First-principles data

When BiSr₄NTe in I4mm is calculated with r2SCAN+rVV10, the net magnetic moment is 0.0 μB/atom. We ran r2SCAN on Cu2ZnSnSe4 in I-42m and found that its net magnetic moment is 0.0 μB/atom. We ran r2SCAN+rVV10 on ordered CdTe₀.₂₅S₀.₇₅ in Pmn2₁ and found that its net magnetic moment is 0.0 μB/atom. We ran r2SCAN+rVV10 on NbTi₅C₃ in C2/m (remark: the magnetic order is undecided) and found that its net magnetic moment is 0.1 μB/atom.